Calculated properties

At the SevenNet-0 (machine-learned potential) level, purple plague (AuAl₂) shows a bulk modulus of 107 GPa.